Computed values

## hafnium zirconate (Pc, no. 7), V_O-La_Zr associate, on the O site with 1 Hf + 2 Zr neighbours at a mean 2.11 Å, net spin 1 μB at charge +2 and 0 μB at charge +1
HISS results
remark: the host also self-traps holes; from an extrapolated curve; such barriers missed their lab check, and real ones can be far lower
classical capture barrier from the configuration-coordinate curves (hole capture at charge +1): 0.05 eV
Marcus capture barrier (hole capture at charge +1): 0.05 eV

## wurtzite GaN (P63mc), In on Ga's site next to Zn on Ga's site, net spin 1 μB at charge 0 and 0 μB at charge -1
DD-r²SCAN results
remark: such barriers missed their lab check, and real ones can be far lower
classical capture barrier from the configuration-coordinate curves (electron capture at charge 0): 1.57 eV

## anatase TiO2 (I41/amd), Co on Ti's site, net spin 2 μB at charge +1 and 1 μB at charge 0
HISS results
remark: the same atoms are lower as another defect; a lower electronic state was found; the host also self-traps holes; such barriers missed their lab check, and real ones can be far lower
classical capture barrier from the configuration-coordinate curves (hole capture at charge 0): 0.00 eV
Marcus capture barrier (hole capture at charge 0): 0.00 eV

## wurtzite ZnO (P63mc), Cu on Zn's site next to a vacancy of O, net spin 1 μB at charge +2 and 0 μB at charge +1
HSE06 results
remark: from an extrapolated curve; such barriers missed their lab check, and real ones can be far lower
classical capture barrier from the configuration-coordinate curves (hole capture at charge +1): 0.15 eV

## diamond cubic Si (Fd-3m), Au on Si's site next to Ga on Si's site, net spin 1 μB at charge -1 and 0 μB at charge -2
DD-r²SCAN results
remark: such barriers missed their lab check, and real ones can be far lower
classical capture barrier from the configuration-coordinate curves (electron capture at charge -1): 0.02 eV
Marcus capture barrier (electron capture at charge -1): 0.02 eV
Marcus capture barrier (hole capture at charge -2): 1.82 eV

## InGaZnO4 (P2/m), N on O's site next to interstitial H, with its cations ordered, on the O site with 2 Ga + 2 Zn neighbours at a mean 2.03 Å, net spin 1 μB at charge +1 and 0 μB at charge 0, in a metastable form at charge 0
r2SCAN results
remark: one charge is never the lowest (negative U); the pair isn't bound at some charges; such barriers missed their lab check, and real ones can be far lower
classical capture barrier from the configuration-coordinate curves (electron capture at charge +1): 0.01 eV

## hafnon (hafnium(IV) silicate), Fe_Hf, net spin 7 μB at charge +1 and 6 μB at charge 0, in a metastable form at charge 0
HISS results
remark: from an extrapolated curve; such barriers missed their lab check, and real ones can be far lower
classical capture barrier from the configuration-coordinate curves (hole capture at charge 0): 0.06 eV
Marcus capture barrier (hole capture at charge 0): 0.06 eV

## alpha-quartz silicon(IV) oxide (P3₂21, no. 154), V_O-Ge_Si associate, net spin 1 μB at charge +1 and 0 μB at charge 0, in a metastable form at charge +1
HISS results
remark: one charge is never the lowest (negative U); such barriers missed their lab check, and real ones can be far lower
classical capture barrier from the configuration-coordinate curves (hole capture at charge 0): 0.00 eV
Marcus capture barrier (hole capture at charge 0): 0.03 eV

## cuprite red copper oxide, Cl_O, net spin 1 μB at charge 0 and 0 μB at charge -1, in a metastable form at charge 0
HSE06 results
remark: it has rearranged away from the named sites; one charge is never the lowest (negative U); one vibration describes it poorly; from an extrapolated curve; such barriers missed their lab check, and real ones can be far lower
classical capture barrier from the configuration-coordinate curves (hole capture at charge -1): 0.70 eV

## bixbyite In2O3 (Ia-3), Te on O's site, net spin 0 μB at charge +2 and 1 μB at charge +1
DD-r²SCAN results
remark: one charge is never the lowest (negative U); from an extrapolated curve; such barriers missed their lab check, and real ones can be far lower
classical capture barrier from the configuration-coordinate curves (electron capture at charge +2): 0.03 eV
Marcus capture barrier (electron capture at charge +2): 0.04 eV

## monoclinic hafnium(IV) oxide (P2₁/c, no. 14), Wᵢ, net spin 0 μB at charge +2 and 1 μB at charge +1
HISS results
remark: such barriers missed their lab check, and real ones can be far lower
classical capture barrier from the configuration-coordinate curves (electron capture at charge +2): 0.12 eV
Marcus capture barrier (electron capture at charge +2): 0.07 eV

## 4H-SiC (P63mc), P on C's site next to a vacancy of C, on the hexagonal site of C and the quasi-cubic site of C, net spin 1 μB at charge +2 and 0 μB at charge +1, in a metastable form at charge +2
HISS results
remark: from an extrapolated curve; such barriers missed their lab check, and real ones can be far lower
classical capture barrier from the configuration-coordinate curves (electron capture at charge +2): 2.16 eV

## alpha-Al2O3 (R-3c), interstitial Fe, net spin 1 μB at charge +3 and 0 μB at charge +2
DD-r²SCAN results
remark: a lower electronic state was found; the spin is unsure; such barriers missed their lab check, and real ones can be far lower
classical capture barrier from the configuration-coordinate curves (hole capture at charge +2): 0.63 eV
Marcus capture barrier (hole capture at charge +2): 0.59 eV

## CuAu-type InGaAs₂, Cr_Ga, net spin 3 μB at charge 0 and 4 μB at charge -1
DD-r²SCAN results
remark: such barriers missed their lab check, and real ones can be far lower
classical capture barrier from the configuration-coordinate curves (electron capture at charge 0): 0.00 eV
Marcus capture barrier (electron capture at charge 0): 0.00 eV
Marcus capture barrier (hole capture at charge -1): 0.26 eV

## wurtzite aluminium nitride (P6₃mc, no. 186), Fe_Al, net spin 4 μB at charge +1 and 5 μB at charge 0
DD-r²SCAN results
remark: from an extrapolated curve; such barriers missed their lab check, and real ones can be far lower
classical capture barrier from the configuration-coordinate curves (hole capture at charge 0): 0.01 eV

## ZB gallium monoarsenide, Ag_Ga, net spin 2 μB at charge 0 and 1 μB at charge -1
HISS results
remark: from an extrapolated curve; such barriers missed their lab check, and real ones can be far lower
classical capture barrier from the configuration-coordinate curves (electron capture at charge 0): 2.37 eV
classical capture barrier from the configuration-coordinate curves (hole capture at charge -1): 0.17 eV